First-principles data

compound & space group & system & theory & remark & result \\
\hline
NaHf2N3 & P-3m1 & +1% biaxial strain in the (0001) plane, other dimensions held & DFT-PBEsol & - & min. optical phonon freq. at Γ (imag. as negative) 69.26 cm-1 \\
NbRh2Al & #123 & - & hybrid DFT (HSE06) & - & min. optical phonon freq. at Γ (imag. as negative) 130.7 cm-1 \\
MgSnPbTe3 & #44 & - & DFT (r2SCAN) & - & min. optical phonon freq. at Γ (imag. as negative) -35.83 cm-1 \\
CdB2GeO6 & #148 & - & hybrid DFT (HSE06) & - & min. optical phonon freq. at Γ (imag. as negative) 136.9 cm-1 \\
Pd9AlIn2 & #71 & - & PET-MAD-S 1.6 (machine-learned potential) & - & min. optical phonon freq. at Γ (imag. as negative) 65.70 cm-1 \\
zinc(II) oxide (ZnO) & - & +2.4% isotropic strain within the (10-10) plane & hybrid DFT (HSE06) & - & min. optical phonon freq. at Γ (imag. as negative) 97.92 cm-1 \\
BiFeB2O6 & #148 & - & HISS & not the ground state & min. optical phonon freq. at Γ (imag. as negative) 117.8 cm-1 \\
Ag2WTe4 & #121 & - & rVV10 & - & min. optical phonon freq. at Γ (imag. as negative) 38.09 cm-1 \\
GaAl2N3 & #186 & 12 GPa & DFT-PBEsol & - & min. optical phonon freq. at Γ (imag. as negative) 86.64 cm-1; Tr(κL)/3 at 300 K 176.9 W/m·K; κL (⊥ c, 300 K) 214.5 W/m·K; lattice thermal conductivity κL along c at 300 K 101.7 W/m·K; isotopically pure lattice thermal conductivity κ_pure at 300 K, averaged over x, y and z 187.2 W/m·K \\
ThOsH6 & #166 & +2% isotropic strain within the (10-10) plane & DFT-PBEsol & - & min. optical phonon freq. at Γ (imag. as negative) 62.43 cm-1; average high-frequency dielectric constant 9.602; static refractive index n(0) averaged over directions 3.099 \\
Cr3WSb8 & #89 & -3.6% isotropic strain within the (110) plane & DFT (r2SCAN) & - & min. optical phonon freq. at Γ (imag. as negative) 41.15 cm-1 \\
Ti3Pb & #63 & - & DFT (r2SCAN) & - & min. optical phonon freq. at Γ (imag. as negative) 60.92 cm-1 \\